First-principles data

With r²SCAN, we obtain for V₃PtC (Pm-3m, no. 221) a V 3d contribution to N(E_F) in states per eV per V atom of 0.78, a Pt 5d contribution to N(E_F) in states per eV per Pt atom of 0.30 and a C 2p contribution to N(E_F) in states per eV per C atom of 0.044.
Calculations on ZrNi4Ga3 (R-3m) with r²SCAN yield a Zr 4d contribution to N(E_F) in states per eV per Zr atom of 0.98, a Ni 3d contribution to N(E_F) in states per eV per Ni atom of 0.68, a Ga 4s contribution to N(E_F) in states per eV per Ga atom of 0.052 and a Ga 4p contribution to N(E_F) in states per eV per Ga atom of 0.28.
Calculations on Ce2Zn5Sn (Cmcm) with r²SCAN yield a Ce 5d contribution to N(E_F) in states per eV per Ce atom of 0.73, a Ce 4f contribution to N(E_F) in states per eV per Ce atom of 0.98, a Zn 3d contribution to N(E_F) in states per eV per Zn atom of 0.008, a Sn 5s contribution to N(E_F) in states per eV per Sn atom of 0.009 and a Sn 5p contribution to N(E_F) in states per eV per Sn atom of 0.17.
Calculations on Ca₅Ge₃O (I4/mcm, no. 140) with r²SCAN yield a Ca 3d contribution to N(E_F) in states per eV per Ca atom of 0.053, a Ge 4s contribution to N(E_F) in states per eV per Ge atom of 0.001, a Ge 4p contribution to N(E_F) in states per eV per Ge atom of 0.20 and an O 2p contribution to N(E_F) in states per eV per O atom of 0.006.
With r²SCAN, we obtain for UPdGa (P-62m, no. 189) a U 6d contribution to N(E_F) in states per eV per U atom of 0.45, a U 5f contribution to N(E_F) in states per eV per U atom of 1.90, a Pd 4d contribution to N(E_F) in states per eV per Pd atom of 0.17, a Ga 4s contribution to N(E_F) in states per eV per Ga atom of 0.024 and a Ga 4p contribution to N(E_F) in states per eV per Ga atom of 0.32.
Calculations on Ba₃Au₈Bi₃ (C2/m, no. 12) with r2SCAN+rVV10 yield a Ba 5d contribution to N(E_F) in states per eV per Ba atom of 0.34, an Au 5d contribution to N(E_F) in states per eV per Au atom of 0.089, a Bi 6s contribution to N(E_F) in states per eV per Bi atom of 0.019 and a Bi 6p contribution to N(E_F) in states per eV per Bi atom of 0.60.
With r²SCAN, we obtain for Ca3Au2Zn9 (Immm) a Ca 3d contribution to N(E_F) in states per eV per Ca atom of 0.52, an Au 5d contribution to N(E_F) in states per eV per Au atom of 0.060 and a Zn 3d contribution to N(E_F) in states per eV per Zn atom of 0.006.
Calculations on La₂MgAu₃Ge₄ (P-4m2, no. 115) with r²SCAN yield a La 5d contribution to N(E_F) in states per eV per La atom of 0.51, a La 4f contribution to N(E_F) in states per eV per La atom of 0.12, an Au 5d contribution to N(E_F) in states per eV per Au atom of 0.14, a Ge 4s contribution to N(E_F) in states per eV per Ge atom of 0.048 and a Ge 4p contribution to N(E_F) in states per eV per Ge atom of 0.38.
Calculations on ZrNbCu (P4/nmm, no. 129) with r²SCAN yield a Zr 4d contribution to N(E_F) in states per eV per Zr atom of 0.99, a Nb 4d contribution to N(E_F) in states per eV per Nb atom of 0.95 and a Cu 3d contribution to N(E_F) in states per eV per Cu atom of 0.083.
Calculations on La₂ZnGe₃ (Fmmm, no. 69) with r²SCAN yield a La 5d contribution to N(E_F) in states per eV per La atom of 0.53, a La 4f contribution to N(E_F) in states per eV per La atom of 0.10, a Zn 3d contribution to N(E_F) in states per eV per Zn atom of 0.011, a Ge 4s contribution to N(E_F) in states per eV per Ge atom of 0.076 and a Ge 4p contribution to N(E_F) in states per eV per Ge atom of 0.17.
Calculations on NbCoZn (P-62m, no. 189) with r²SCAN yield a Nb 4d contribution to N(E_F) in states per eV per Nb atom of 0.48, a Co 3d contribution to N(E_F) in states per eV per Co atom of 0.46 and a Zn 3d contribution to N(E_F) in states per eV per Zn atom of 0.009.
With r²SCAN, we obtain for TiPd₈Al₂ (Immm, no. 71) a Ti 3d contribution to N(E_F) in states per eV per Ti atom of 1.06, a Pd 4d contribution to N(E_F) in states per eV per Pd atom of 0.21 and an Al 3p contribution to N(E_F) in states per eV per Al atom of 0.36.
Calculations on SrCaAu2In4 (Amm2) with r²SCAN yield a Sr 4d contribution to N(E_F) in states per eV per Sr atom of 0.35, a Ca 3d contribution to N(E_F) in states per eV per Ca atom of 0.29, an Au 5d contribution to N(E_F) in states per eV per Au atom of 0.049, an In 5s contribution to N(E_F) in states per eV per In atom of 0.050 and an In 5p contribution to N(E_F) in states per eV per In atom of 0.29.
With r²SCAN, we obtain for YW₂Si₂C (P4/mmm, no. 123) an Y 4d contribution to N(E_F) in states per eV per Y atom of 0.32, a W 5d contribution to N(E_F) in states per eV per W atom of 0.62, a Si 3p contribution to N(E_F) in states per eV per Si atom of 0.16 and a C 2p contribution to N(E_F) in states per eV per C atom of 0.17.
With r²SCAN, we obtain for Nb₆P₂N (C2/m, no. 12) a Nb 4d contribution to N(E_F) in states per eV per Nb atom of 0.60, a P 3p contribution to N(E_F) in states per eV per P atom of 0.088 and a N 2p contribution to N(E_F) in states per eV per N atom of 0.11.
Calculations on Ba2SrCaAg (P4/mmm) with r²SCAN yield a Ba 5d contribution to N(E_F) in states per eV per Ba atom of 0.90, a Sr 4d contribution to N(E_F) in states per eV per Sr atom of 0.87, a Ca 3d contribution to N(E_F) in states per eV per Ca atom of 0.32 and an Ag 4d contribution to N(E_F) in states per eV per Ag atom of 0.021.
Calculations on Zr₃ZnIn (P2₁/m, no. 11) with r²SCAN yield a Zr 4d contribution to N(E_F) in states per eV per Zr atom of 0.78, a Zn 3d contribution to N(E_F) in states per eV per Zn atom of 0.012, an In 5s contribution to N(E_F) in states per eV per In atom of 0.025 and an In 5p contribution to N(E_F) in states per eV per In atom of 0.19.
Calculations on Sc2PtS (Cmcm) with r²SCAN yield a Sc 3d contribution to N(E_F) in states per eV per Sc atom of 0.69, a Pt 5d contribution to N(E_F) in states per eV per Pt atom of 0.15 and a S 3p contribution to N(E_F) in states per eV per S atom of 0.052.
Calculations on V6AuSn (Pm-3) with r²SCAN yield a V 3d contribution to N(E_F) in states per eV per V atom of 1.20, an Au 5d contribution to N(E_F) in states per eV per Au atom of 0.20, a Sn 5s contribution to N(E_F) in states per eV per Sn atom of 0.016 and a Sn 5p contribution to N(E_F) in states per eV per Sn atom of 0.25.
With r²SCAN, we obtain for Ba3AgGa4 (Pmmn) a Ba 5d contribution to N(E_F) in states per eV per Ba atom of 0.23, an Ag 4d contribution to N(E_F) in states per eV per Ag atom of 0.050, a Ga 4s contribution to N(E_F) in states per eV per Ga atom of 0.034 and a Ga 4p contribution to N(E_F) in states per eV per Ga atom of 0.39.
Calculations on CuAu-type CuInSe₂ with r2SCAN+rVV10 yield a Cu 3d contribution to N(E_F) in states per eV per Cu atom of 0.005, an In 5s contribution to N(E_F) in states per eV per In atom of 0.00, an In 5p contribution to N(E_F) in states per eV per In atom of 0.00 and a Se 4p contribution to N(E_F) in states per eV per Se atom of 0.003.
With r²SCAN, we obtain for Ni₂RhZn (I4/mmm, no. 139) a Ni 3d contribution to N(E_F) in states per eV per Ni atom of 0.61, a Rh 4d contribution to N(E_F) in states per eV per Rh atom of 0.74 and a Zn 3d contribution to N(E_F) in states per eV per Zn atom of 0.016.
Calculations on YMg₃Sn₆ (P2₁/m, no. 11) with r²SCAN yield an Y 4d contribution to N(E_F) in states per eV per Y atom of 0.55, a Sn 5s contribution to N(E_F) in states per eV per Sn atom of 0.060 and a Sn 5p contribution to N(E_F) in states per eV per Sn atom of 0.36.
Calculations on ScZrP (Pnma, no. 62) with r²SCAN yield a Sc 3d contribution to N(E_F) in states per eV per Sc atom of 1.01, a Zr 4d contribution to N(E_F) in states per eV per Zr atom of 0.65 and a P 3p contribution to N(E_F) in states per eV per P atom of 0.071.